Simulation summary

When the tetragonal HfO₂(101)/Ge₂Sb₂Te₅(0001) interface is calculated with r2SCAN+rVV10 with HSE06 band edges, the valence-band offset (film minus the substrate) is -3.38 eV and the conduction-band offset (film minus the substrate) is 2.59 eV. We ran r2SCAN+rVV10 on Ti-terminated Mn5Si3-type Ti₅Si₃(101̄1) with a Cu(111) overlayer and found that its ideal work of separation (W_sep) is 3.20 J m⁻², its work of adhesion (capped at twice the metal surface energy) is 3.20 J m⁻², its wetting angle θ is 44 deg and its interface distance d_int is 1.65 Å. When Ge(111) covered by VAu₂ is calculated with r2SCAN with HSE06 band edges (remark: this method failed its lab check), the Schottky barrier height for electrons is 0.64 eV and the Schottky barrier height for holes is 0.01 eV. We ran r2SCAN+rVV10 on cubic CuI(110) on top of cubic CdSe(110) and found that its separation work is 0.72 J m⁻², its closest atomic contact across the interface is 2.36 Å and its interface dipole is -0.03 eV. We ran r2SCAN+rVV10 with HSE06 band edges on NiSb(0001) on an Al₆Ge₅(112̄0) substrate (remark: this method failed a lab check: a barrier's change between two metals on one substrate) and found that its Schottky barrier height for electrons is 0.71 eV and its Schottky barrier height for holes is 0.10 eV. When delafossite-type CuAlO₂(011̄2) with a Pd(001) overlayer is calculated with r2SCAN+rVV10, the interface distance d_int is 2.02 Å. We ran r2SCAN on Gd on InAs(001) and found that its energy per unit interface area is -3.59 J m⁻². When BaPd(010) on an AlN(101̄0) substrate is calculated with r2SCAN+rVV10 with HSE06 band edges (remark: this method failed a lab check: a barrier's change between two metals on one substrate), the Schottky barrier height for electrons is 3.07 eV and the Schottky barrier height for holes is 2.58 eV. We ran r2SCAN with HSE06 band edges on BAs(001) covered by V₃B₂ (remark: this method failed its lab check) and found that its Schottky barrier height for electrons is 1.22 eV and its Schottky barrier height for holes is 0.54 eV. When AlGaAs₂(110) covered by Ca is calculated with r2SCAN, the energy per unit interface area is -2.65 J m⁻². When CsH(110) on top of LaGaO₃(001) is calculated with r2SCAN+rVV10, the separation work is 0.95 J m⁻², the closest atomic contact across the interface is 1.68 Å and the interface dipole is -2.40 eV. When the GaAs(110)/InGaP₂(112) [zincblende (110)] interface, coincidence cell 2 is calculated with r2SCAN+rVV10 (remark: not checked against measurements), the valence-band offset (film minus the substrate) is 0.33 eV and the conduction-band offset (film minus the substrate) is -0.13 eV. When the interface of Ga0.5In0.5P with GaAs is measured, the valence band offset is 262 meV (GaAs's edge is the higher, film, lattice-matched, from band gap difference of 483 meV minus measured conduction band offset, infrared intersubband absorption). When the interface of GaAs with Ga0.5In0.5P is measured, the conduction band offset is 0.1 eV (Ga0.5In0.5P's edge is the higher, film, random alloy, type I, approximate, high-pressure photoluminescence).